At the r2SCAN level, Ag13Zn2 (P-1) shows an E_ads of H₂O (r2SCAN) of -0.47 eV, an E_ads of NH₃ (r2SCAN) of -0.68 eV and a r2SCAN adsorption energy difference (H₂O minus NH₃) of 0.204 eV.

At the r2SCAN level, a (120)-oriented surface of CuNi₉O₁₀ (P1̄, triclinic) shows an E_ads of H₂O (r2SCAN) of -0.64 eV, an E_ads of NH₃ (r2SCAN) of -0.91 eV and a r2SCAN adsorption energy difference (H₂O minus NH₃) of 0.272 eV.